First-principles data

NbW<sub>2</sub>S<sub>4</sub>Te<sub>2</sub> in P3m1, trigonal by rev-vdW-DF2 => volumetric mass density 7.442 g/cm^3, nearest-neighbor distance averaged over all atoms 2.560 angstrom, lattice constant a 3.258 angstrom, c 20.48 angstrom, ⟨d⟩ from the Nb site to its 6 NNs 2.809 angstrom
Pb<sub>2</sub>Zn<sub>3</sub>S<sub>4</sub>Se in I-4m2, tetragonal by r²SCAN => volumetric mass density 5.391 g/cm^3, nearest-neighbor distance averaged over all atoms 2.509 angstrom, lattice constant a 3.991 angstrom, c 31.63 angstrom, ⟨d⟩ from the Pb site to its 4 NNs 2.863 angstrom